[hybrid DFT (HSE06)] NaO6SbTe (#163): computed E_g = 4.41 eV
[DFT (r2SCAN)] Gd2O5Zr (#63): E(VB) − E(VB−1) in the spin channel of the valence-band maximum = 0.22 eV